monoclinic hafnia (space group P21/c), defect pair of Y replacing Hf and Al replacing Hf, defect charge of -2; r2SCAN (remark: such values missed their lab check); initial-state O 1s binding-energy shift from the perfect crystal (mean over 2 atoms 3.1 Å from the defect's centre, the higher in value of 2 sorts there): -0.68 eV; initial-state O 1s binding-energy shift from the perfect crystal (one atom 3.3 Å from the defect's centre): -1.21 eV; initial-state O 1s binding-energy shift from the perfect crystal (one atom 3.5 Å from the defect's centre): -0.62 eV; initial-state O 1s binding-energy shift from the perfect crystal (one atom 3.9 Å from the defect's centre, the lower in value of 2 sorts there): -0.57 eV; initial-state O 1s binding-energy shift from the perfect crystal (one atom 3.9 Å from the defect's centre, the higher in value of 2 sorts there): -0.45 eV; initial-state O 1s binding-energy shift from the perfect crystal (one atom 4.2 Å from the defect's centre): -0.62 eV
ordered Hf0.5Zr0.5O2 (space group Pc), defect pair of Sc replacing Hf and N replacing O, polar orthorhombic phase, alternating Hf/Zr (001) layers, charge state +2, O site coordinated by 2 Hf (2.04–2.13 Å) and 1 Zr (2.17 Å); r2SCAN (remark: such values missed their lab check); initial-state O 1s binding-energy shift from the perfect crystal (one atom 5.0 Å from the defect's centre): 0.49 eV